First-principles data

Formula & Space group & Case & Method & Remark & Result \\
\hline
alpha-germanium & - & Au interstitial & HSE06 & - & nearest-neighbour Au–Ge distance, charge state +1 2.52 Å \\
Cl substituting for Si at the coincidence interface of C54 TiSi2(001) with Ti-terminated TiN(111) & - & area per solute 1.38 nm², commensurate at 7:19 surface cells, twist angle of 4.2°, in-plane strains of -3.1% and -3.6% in TiN, lattice axes labelled a < b < c & RPBE & the same calculation in r2SCAN missed its lab check; an idealized interface, with no sites tried inside the TiN; the host has moments that may be an artifact; the interface was relaxed in a higher electronic state; the fracture surfaces are metastable; the conductor would break within itself first & Rice-Wang change in cleavage work per impurity atom (negative when embrittling), impurity left on the TiSi₂ side of the cleaved interface -1.66 eV \\
amorphous InGaZnO₄ (a-InGaZnO₄) & - & Ga atom (bonded to 4 O; 3.60 Å from the defect) at an O vacancy holding two H (charge +2; as one H on metal and a hydroxyl; the missing O was bonded to 1 In, 1 Ga and 1 Zn; nearest metals Ga at 1.8 Å, In at 2.4 Å, Zn at 2.5 Å, Zn at 3.0 Å and Ga at 3.6 Å) & r²SCAN & not checked against measurements; a learned potential made the glass; without the cell's charged background, about 0.2 eV higher per unit of positive charge; with the core hole its sign may differ & Ga 1s XPS binding energy shift (initial-state approximation) referenced to the mean of all Ga sites in the defect-free film -0.40 eV; initial-state contribution to the Ga 1s binding energy shift, referenced to the same atom with no defect present 0.07 eV \\
H-terminated Si₀.₅Ge₀.₅(100)-(2×1) (one H per dimer atom) & - & O atom (in C3H7O2; bonded to H and C) of reacted EtCOOH (turned into C3H7O2 (with H from the slab, on Si)), 0.82 nm⁻² coverage & HSE06 ΔSCF on r2SCAN+rVV10 geometries & not checked against measurements; one random arrangement of the alloy; other products may be lower & core-level O 1s binding-energy shift (relative to O bonded to H and C in gaseous EtCOOH) -2.45 eV \\
CH₂⁺ + I + 2e⁻ channel in electron ionization of gaseous CH₂I & - & - & r2SCAN-D4//ωB97X-D3(BJ) & not checked against measurements & 0 K thermochemical limit for the reaction 13.37 eV \\
single gas-phase pair of neutral Sr and Tc atoms & - & pair energy minus the sum of the isolated-atom energies, lowest state found & scalar-relativistic Hartree-Fock & not checked against measurements & pair interaction energy at an interatomic distance of 0.3 Å 9978.1 eV; pair interaction energy at an interatomic distance of 0.35 Å 6717.2 eV; pair interaction energy at an interatomic distance of 0.4 Å 4774.7 eV; pair interaction energy at an interatomic distance of 0.45 Å 3391.1 eV; pair interaction energy at an interatomic distance of 0.5 Å 2423.2 eV; pair interaction energy at an interatomic distance of 0.6 Å 1344.1 eV \\
F on O's site in amorphous In-Zn oxide (In:Zn = 2:1) & - & - & r²SCAN & a learned potential made the glass; not checked against measurements & standard deviation across sites of the reaction energy ΔE for V_O (q = +2) + ½F₂ → filled vacancy (q = +1) at EF = E_CBM 0.57 eV \\
single gas-phase pair of neutral C and Ga atoms & - & spin treatment: unrestricted, state: lowest found & scalar-relativistic r2SCAN & - & expectation value of the total spin-squared operator S² at r = 1.5 Å 3.76; expectation value of the total spin-squared operator S² at r = 1.6 Å 3.76 \\
gas-phase dissociative ionization e⁻ + Ga(OMe)3 → Ga(OMe)2⁺ + OCH3 + 2 e⁻ & - & - & ωB97M-V//ωB97X-D3(BJ) & not checked against measurements & 0 K thermochemical limit for the reaction 11.04 eV \\
scission of CH₃C(CH₂)CH₃* into CH₃C(CH)CH₃* and H* on γ-TiAl(110) terminated by Al & - & - & RPBE//rev-vdW-DF2 & - & ETS − EIS, with the adsorbed reactant as initial state 1.28 eV; ETS relative to the gas-phase reactant 1.37 eV \\
methylated amorphous SiO2 (a model of SiOCH), with 2.8 Si-CH3 and 1.4 OH per nm² & - & H2 adsorbed on a full inhibitor layer of CF3COOH (bound by CF3COOH + OH* → C2O2F3* + H2O; 0.7 per nm²), 1.45 nm² cell & transition-state theory on ωB97M-V//r2SCAN+rVV10 & r2SCAN+rVV10 missed its lab check on layers' densities and losses; one patch of a glass that a learned potential made; the slab may have a lower form & Arrhenius desorption activation energy of the intact molecule at 250 °C 0.01 eV; log10(k_des/s⁻¹) for molecular desorption at 150 °C 11.9; log10(k_des/s⁻¹) for molecular desorption at 250 °C 11.9; log10(k_des/s⁻¹) for molecular desorption at 350 °C 12.0; log10(k_des/s⁻¹) for molecular desorption at 450 °C 11.9 \\
a free-standing (011) film of 4 cation layers cut from polar orthorhombic (Pca21) ZrO2 & - & polar axis c, 1×2 cell, with 1 × (O²⁻ added on the positive face and O²⁻ taken off on the negative face) per 76 Å² cell, faces named by its polarization as cut & PBEsol on r2SCAN+rVV10 geometries & not checked against measurements; the film left that phase as it relaxed, and what it became depends on the search & slab energy in excess of the bulk crystal divided by the total area of both surfaces 1.310 J m⁻²; energy above the bulk monoclinic (P21/c) polymorph 825.7 meV per cation; E_vac at the face with positive polarisation charge referenced to E_vac at the face with negative polarisation charge 0.66 eV \\
gaseous SiHF2 & - & name: difluorosilyl radical & binary-encounter-Bethe (BEB) theory on Hartree-Fock orbitals with an ωB97M-V threshold & not checked against measurements & 70 eV total electron ionisation (EI) cross-section 4.62 Å²; 100 eV total electron ionisation (EI) cross-section 4.77 Å²; 200 eV total electron ionisation (EI) cross-section 4.16 Å²; 500 eV total electron ionisation (EI) cross-section 2.65 Å²; 1000 eV total electron ionisation (EI) cross-section 1.66 Å² \\
Mo(c-CCHCHCHCH)(CO)₂(NO) adsorbate on the (111) facet of Mo & - & - & rev-vdW-DF2 & - & max. C-O bond length (adsorbate) 1.39 Å; length of the Mo–N bond in the adsorbed state 2.00 Å; length of the N–O bond in the adsorbed state 1.40 Å \\
Al₃Ti (titanium trialuminide) & I4/mmm, tetragonal & Ni incorporated on the Al sublattice, Al on 4d in the ideal crystal, tetragonal D0_22 polymorph & PBEsol + defect scattering theory & not checked against measurements & average residual resistivity per at.% over crystal directions, dilute limit 17.4 μΩ cm per at.% \\
aqueous cleavage of the Si-O bond of Si(CH=CH2)(OH)2-OSiH3 (a cluster model of a low-k film or a silane's monolayer) by acid hydrolysis with H3O⁺ & - & 3 additional explicit water molecules, 1 M etchant, associative mechanism & ωB97M-V/SMD//B3LYP-D4 & this method missed its lab check; a structure keeps a stray imaginary mode; probably too high, as the hydronium must stay beside the bond & ΔE(TS2, Si–O cleavage + H transfer) vs. separated reactants 24.1 kJ/mol \\